- SrMg2FeH8 (space group P-3m1): r2SCAN with spin–orbit coupling valence spin splitting 0.00 meV, valence spin splitting coefficient α 0.00 eV Å, conduction spin splitting 0.00 meV, conduction spin splitting coefficient α 0.00 eV Å
- Na17Al5O16 (space group Cm): r2SCAN with spin–orbit coupling valence spin splitting 1 meV, conduction spin splitting 0.00 meV
- CsK2InP2 (space group Ibam): r2SCAN with spin–orbit coupling valence spin splitting 0.00 meV, valence spin splitting coefficient α 0.00 eV Å, conduction spin splitting 0.00 meV, conduction spin splitting coefficient α 0.00 eV Å
- LiTl2GaF6 (space group Fm-3m): r2SCAN with spin–orbit coupling valence spin splitting 0.00 meV, valence spin splitting coefficient α 0.00 eV Å, conduction spin splitting 0.00 meV, conduction spin splitting coefficient α 0.00 eV Å
- KAg3Cd(CN)6 (space group P312): r2SCAN with spin–orbit coupling valence spin splitting 0.00 meV, conduction spin splitting 0.00 meV
- K2HgTiO4 (space group C2): r2SCAN with spin–orbit coupling valence spin splitting 13 meV, conduction spin splitting 0.00 meV, conduction spin splitting coefficient α 0.05 eV Å
- Ca(SH)Br (space group P6_3mc): r2SCAN with spin–orbit coupling valence spin splitting 0.00 meV, conduction spin splitting 0.00 meV
- 1:2 ordered perovskite barium calcium niobate: r2SCAN with spin–orbit coupling valence spin splitting 0.00 meV, valence spin splitting coefficient α 0.00 eV Å, conduction spin splitting 0.00 meV, conduction spin splitting coefficient α 0.00 eV Å
- ZnBeI4 (space group I222): r2SCAN with spin–orbit coupling valence spin splitting 0.00 meV, valence spin splitting coefficient α 0.07 eV Å, conduction spin splitting 0.00 meV
- SrAg2PbBr6 (space group R-3): r2SCAN with spin–orbit coupling valence spin splitting 0.00 meV, valence spin splitting coefficient α 0.00 eV Å, conduction spin splitting 0.00 meV, conduction spin splitting coefficient α 0.00 eV Å
- C14H19N3O3 (space group P-1): r2SCAN with spin–orbit coupling valence spin splitting 0.00 meV, valence spin splitting coefficient α 0.00 eV Å, conduction spin splitting 0.00 meV, conduction spin splitting coefficient α 0.00 eV Å
- C14H14N2O3 (space group P-1): r2SCAN with spin–orbit coupling valence spin splitting 0.00 meV, valence spin splitting coefficient α 0.00 eV Å, conduction spin splitting 0.00 meV, conduction spin splitting coefficient α 0.00 eV Å
- CsRb2HgH5 (space group I4/mcm): r2SCAN with spin–orbit coupling valence spin splitting 0.00 meV, valence spin splitting coefficient α 0.00 eV Å, conduction spin splitting 0.00 meV, conduction spin splitting coefficient α 0.00 eV Å
- Ba(BF4)(PF6) (space group P-62m): r2SCAN with spin–orbit coupling valence spin splitting 0.00 meV, conduction spin splitting 0.00 meV
- strontium germanate (space group P2_1/c): r2SCAN with spin–orbit coupling valence spin splitting 0.00 meV, valence spin splitting coefficient α 0.00 eV Å, conduction spin splitting 0.00 meV, conduction spin splitting coefficient α 0.00 eV Å
- Tl2CaGeCl6 (space group R-3): r2SCAN with spin–orbit coupling valence spin splitting 0.00 meV, valence spin splitting coefficient α 0.00 eV Å, conduction spin splitting 0.00 meV, conduction spin splitting coefficient α 0.00 eV Å